Calculated properties

Q: What does DFT-r2SCAN give for hexagonal Sn3Zr5S (space group P6_3/mcm)?
A: The formation energy is -0.98 eV/atom.

Task: estimate the r²SCANh result for ilmenite-type lithium metaarsenate.
Answer: calculated smallest direct band-gap energy E_g,dir 5.97 eV, ρ_calc 4.60 g/cc and decomposition energy (negative if stable) -35 meV per atom
As measured, LiAsO3 (C2/c) has a density of 3.66 g/cm³ (single crystal, pycnometry).